Calculated properties

crystal & space group & case & method & computed band gap [eV] \\
\hline
BiSbSTe$_2$ & - & sheet & HSE06@PBE & 1.25 \\
InBNP & P3m1 & at 8 GPa & PBE0 & 1.53 \\